First-principles data

* interstitial H near the Ge(001)/Al2O3 interface, 0.3 Å into the Ge from interface 2, the lower (001) face of Ge against Al2O3, bonded to 1 O at charge +1, bonded to 1 O at charge -1, Fermi level at the VBM of Ge, against H2 molecules: HSE06 (remark: one site in one model; its rebonding leaves an atom further out short of a bond; not checked against measurements) formation energy for a defect charge of 0 1.71 eV
* Zr2Al2O7 in the amorphous state, one Ne atom, at one cell's bottleneck, in a ring of 4 Al, 2 Zr and 6 O atoms, centred 1.69 Å from the nearest atom of the undisturbed glass, closest contact Ne to O 2.23 Å: transition-state theory on r2SCAN+rVV10 (remark: not checked against measurements; a learned potential made the glass; bonds of the glass change; uncertain by an order of magnitude or more; a real film may be far more permeable) log10 of that cell's dilute-gas permeability in mol/(m s Pa) at 25 °C -57.0, log10 of that cell's dilute-gas permeability in mol/(m s Pa) at 200 °C -41.1, log10 of that cell's dilute-gas permeability in mol/(m s Pa) at 400 °C -33.1
* wurtzite beryllium oxide, B–B complex (B_Be–B_Be), charge 0, C1 symmetry: PBEsol at r2SCAN's lattice defect bond length d_B-O (shortest) 1.413 Å, mean bond length d_B–O over 2 bonds of the defect B whose shortest bond to O is the longer of the two 1.512 Å
* an extra Co atom in amorphous In2O3, mean over cells' lowest sites: r2SCAN+rVV10 on r2SCAN geometries (remark: not checked against measurements; a learned potential made the glass; charge or spin leaves the guest in some cells; a charge between them is left out, as it didn't stay on the guest; inside a band) charge-state transition level (3+/-) referenced to the VBM 1.40 eV
* aqueous cleavage of the Si-H bond of Si-H at a corner of a ten-atom cage cut from silicon and capped with H, as on a (111) face (a cluster model of silicon) by water (helped by NH3), 3 further explicit waters, etchant at 1 mol/L, associative path: PBE0-D3(BJ)/SMD//B3LYP-D4 (remark: this method missed its lab check) Gibbs energy change ΔG for forming the prereaction complex from the separated reactants at 25 °C 26.1 kJ/mol, activation free energy ΔG‡ from the isolated reactants to TS1 at 25 °C (H transfer with formation of the Si-O bond) 79.6 kJ/mol, G(first intermediate, adduct) − G(separated reactants) at 25 °C 65.0 kJ/mol, Gibbs free energy change ΔG on going from the separated reactants to the second TS (Si–H scission) at 25 °C 106.4 kJ/mol, G(INT2) − G(separated reactants) at 25 °C (bond broken, new group on the center) 86.1 kJ/mol, Gibbs free energy change from the separated reactants to the product complex at 25 °C -20.1 kJ/mol
* amorphous gallium zinc oxide with an atomic Ga:Zn ratio of 5:1, O atom (bonded to 2 Ga and 1 Zn; 3.08 Å from the defect) at interstitial H (charge -1; as a hydroxyl; nearest metals Ga at 2.3 Å, Ga at 2.4 Å, Ga at 2.6 Å, Ga at 2.7 Å and Zn at 3.1 Å): LAK on r2SCAN geometries (remark: such values missed their lab check; a learned potential made the glass; metals trap two of the electrons) ¹⁷O QCC (C_Q) 4.96 MHz
* a 2-atom Pd cluster on bare TiC(100), lowest form found, unreacted with the surface: PBEsol (remark: the same calculation in r2SCAN+rVV10 missed its lab check) binding energy per atom relative to isolated adatoms (positive = bound) 0.23 eV, binding energy of one atom to the rest of the adsorbed cluster, relative to an isolated adatom (positive if bound) 0.47 eV, per-atom energy with the bulk metal as zero 0.63 eV, average binding energy per atom of the supported cluster, free-atom reference (positive = bound) 3.82 eV
* 3C-SiC in F-43m, Zn on Si's site, 3C polytype, charge +1, spin 3/2, about Td symmetry, nucleus: Si with 4 C at 1.88 to 1.89 Å, 3.59 Å from the atom with the most spin, mean of 6 alike: HSE06 (remark: the isotropic part lacks core polarization) weakest principal silicon-29 hyperfine coupling 0.37 MHz, intermediate-magnitude principal value of the ²⁹Si hyperfine tensor 0.68 MHz, largest-magnitude principal component of A(²⁹Si) 0.77 MHz
* amorphous indium zinc oxide with an atomic In:Zn ratio of 5:1, O atom (neighbours In at 2.10 Å (which has 5 O), In at 2.11 Å (6 O), In at 2.14 Å (5 O), In at 2.34 Å (6 O); 2.11 Å from the defect) at an O vacancy (charge +2; the missing O was bonded to 4 In; nearest metals In at 2.1 Å, In at 2.4 Å, In at 2.6 Å, In at 3.1 Å and In at 3.1 Å), 1 eV broadening, energy scale calibrated to ZnO's measured peak: r2SCAN with a full core hole (remark: not checked against measurements; a learned potential made the glass) O K-edge XANES peak height (absolute cross section, peak 1 of 3) 1.25 Mb, O K-edge XAS intensity at the top of peak 2 of 3 (as a cross section) 0.65 Mb, O K-edge XANES peak cross-section (peak 3 of 3) 0.51 Mb
* Pt at the Rh(111)/α-quartz SiO2(0001) coincidence interface with O-terminated SiO2, substituting for Rh 1.1 Å from the interface plane, one solute atom per 0.81 nm², matched at 13:4 surface cells, rotated by 13.9°, SiO2 strained by -1.5% and -1.5%: r²SCAN (remark: not checked against measurements; an idealized interface, with no sites tried inside the SiO2) dopant or impurity segregation energy, bulk Rh substitutional site as zero (negative if trapped) 0.02 eV
* amorphous In-Ga-Zn oxide (In:Ga:Zn = 1:3:6), Zn atom (bonded to 4 O at 1.87 to 2.13 Å), defect-free, quenched sample 7: r2SCAN with semicore states (remark: such values missed their lab check; a learned potential made the glass) ⁶⁷Zn C_Q -25.7 MHz
* rutile TiO2 in P42/mnm, Al on Ti's site: r2SCAN with HSE06 band edges (remark: the host's gap is unsure; the carriers probably lie mostly on the host's atoms; this method missed its lab check) charge-state transition level (+/-) referenced to the VBM 0.22 eV, charge-state transition level (+/-) under the CBM 3.16 eV
* hydrogenated amorphous silicon carbide (a-SiC:H, 42 at.% H, Si40C44H60 cell), reaction Si-Si + H2S → Si-SH + H-Si of one molecule with one Si-Si bond, at one 2.47 Å bond picked as typical, with the attacked Si bonded to 3 C and 1 Si, and the leaving Si to 3 C and 1 Si at angles of 101°, 110° and 119° to the bond: r2SCAN on r2SCAN+rVV10 geometries (remark: barely checked against measurements; the glass is a bond-switching model; probably about 0.2 eV too low, to judge by coupled cluster on molecules) barrier height ΔE‡ relative to the infinitely separated molecule and glass 3.02 eV, E_TS − E(lowest state of the molecule beside the bond) 0.58 eV
* MgO in Fm-3m, Li on Mg's site next to a vacancy of Mg, charge -1, spin 1, about C2v symmetry, nucleus: O with 6 Mg at 2.08 to 2.14 Å, 2.93 Å from the atom with the most spin, mean of 4 alike: r2SCAN on HSE06 geometries (remark: in a test radical the isotropic part was over 25% off the all-electron value) ¹⁷O isotropic hyperfine coupling constant -1.51 MHz, electron–nuclear dipolar coupling constant T for ¹⁷O (A∥ = A_iso + 2T) -2.41 MHz
* a 5-layer stack of InSe in AbbA BccB CaaC AbbA CaaC stacking, sites lettered from the bottom, anions in capitals: rev-vdW-DF2 (remark: not checked against measurements) in-plane lattice parameter a constrained to the monolayer value 4.035 Å, electrostatic potential jump from the vacuum below to the vacuum above -9.7 mV, 2D sheet polarization normal to the plane (positive toward the top) -0.086 pC/m
* bixbyite indium(III) oxide in Ia-3, substitutional Zn impurity at the In site (Zn_In), on the In site with 6 O neighbours at a mean 2.19 Å, net spin 1 μB at charge 0 and 0 μB at charge -1, in a metastable form at charge 0: DD-r2SCAN (remark: the same atoms are lower as another defect) generalized coordinate change ΔQ, charge states 0/-1 3.11 amu^½ Å, maximum ionic displacement between the 0 and -1 charge states 0.26 Å
* hydroxylated rutile SnO2(110) with 4.7 terminal OH and 4.7 bridging OH per nm², reaction O-GaCl2* + H2O → O-GaCl(OH)* + HCl (co-reactant's ligand exchange; following O-H* + GaCl3 → O-GaCl2* + HCl; the grafted Ga is bonded to one O and one OH of the surface), 1.29 nm² cell: transition-state theory on rev-vdW-DF2//r2SCAN+rVV10 (remark: r2SCAN+rVV10 missed its lab check on barriers; sensitive to the slab's thickness; the products lie above the transition state) log10 of the reaction rate per free site in s⁻¹ from the gas at 1 Torr and 100 °C 0.5, log10 of the reaction rate per free site in s⁻¹ from the gas at 1 Torr and 200 °C 0.8, log10 of the reaction rate per free site in s⁻¹ from the gas at 1 Torr and 300 °C 1.1, log10 of the reaction rate per free site in s⁻¹ from the gas at 1 Torr and 400 °C 1.3, log10 k (s⁻¹) for barrier crossing from the adsorbed state, 100 °C 2.2, log10 k (s⁻¹) for barrier crossing from the adsorbed state, 200 °C 4.4
* Si (silicon) in Fd-3m, Nb on Si's site at the perfect screw dislocation, Burgers vector 1/2⟨110⟩, line along ⟨110⟩, core structure: glide set, reconstructed with a double period, one defect per 15.4 Å of line: dielectric-dependent r2SCAN hybrid on r2SCAN geometries (remark: the same calculation in r2SCAN missed its lab check) segregation energy to the dislocation for charge state 0, sign chosen so that positive means attraction 1.70 eV
* the reaction CCHCHCHC* → CCHCHCC* + H* on Al-terminated D023-ZrAl3(110): optB88-vdW//rev-vdW-DF2 (remark: not checked against measurements) reaction energy E_rxn, non-interacting separate adsorbates 0.20 eV
* Rh(PF3) on the Si-terminated RhSi(011) surface (MnP type, axes b < a < c) with a precoverage of 15.2 Si per nm², 1.58 nm² cell: r2SCAN+rVV10//rev-vdW-DF2 (remark: the same calculation in rev-vdW-DF2 missed its lab check on clean surfaces) formation energy relative to Rh(s), HF(g), PH3(g) and H2(g) -4.18 eV, coverage-induced change in adsorption energy from the clean surface (positive if weaker) -1.34 eV
* isolated Na adatom on the fully condensed, siloxane-capped α-quartz SiO2(0001) surface: transition-state theory on rev-vdW-DF2 (remark: the same calculation in r2SCAN+rVV10 missed its lab check on barriers; the search for paths was incomplete; a saddle lies slightly off the traced path; the prefactor is assumed, and may be tenfold off) jump rate per path in the next-easiest direction after the easiest at 25 °C 2e+10 s⁻¹, jump rate per path in the next-easiest direction after the easiest at 100 °C 7.8e+10 s⁻¹, jump rate per path in the next-easiest direction after the easiest at 250 °C 4.1e+11 s⁻¹
* freestanding (011)-oriented ZrO2 thin film 8 cation layers thick, cut from the ferroelectric orthorhombic Pca2_1 phase, polar axis c, with 2 H2O taken up on each face per 38 Å² cell: one-shot HSE06 on r2SCAN+rVV10 orbitals and geometries (remark: not checked against measurements; the bare film is only metastable; it may have no barrier to the lower form; sensitive to the arrangement of H; only metastable) IP − IP_bare (each from the bulk valence band edge and averaged over both faces) -0.30 eV
* sapphire (aluminum oxide), substitutional Au impurity at the Al site (Au_Al), charge 0, spin 1, about C3 symmetry, nucleus: O with 4 Al at 1.83 to 2.00 Å, 4.21 Å from the atom with the most spin, mean of 3 alike: HSE06 ¹⁷O isotropic hyperfine coupling constant -2.71 MHz, electron–nuclear dipolar coupling constant T for ¹⁷O (A∥ = A_iso + 2T) -0.86 MHz, ¹⁷O NQCC 2.17 MHz, η_Q 0.87, integrated spin magnetization in the atom's Voronoi volume 0.009 electrons, integrated s spin density inside the atomic PAW sphere 0.001 electrons
* AlH3* + CuCl* -> AlH3Cl* + Cu* on Al/Cu-terminated θ CuAl2 (101): harmonic transition-state theory on optB88-vdW//rev-vdW-DF2 (remark: the same calculation in rev-vdW-DF2 missed its lab check on barriers) log10 of the forward rate coefficient in s⁻¹ per surface site at 200 °C, for unit coverages of the reactants 10.2, log10 of the forward rate coefficient in s⁻¹ per surface site at 300 °C, for unit coverages of the reactants 10.6, log10 of the forward rate coefficient in s⁻¹ per surface site at 400 °C, for unit coverages of the reactants 10.8, log10 of the backward rate constant in site⁻¹ s⁻¹ at 300 °C and unit coverages 10.9